monoclinic ZnPb₂F₆ (space group #14)
functional: r2SCAN
V/N: 13.9 Å3/atom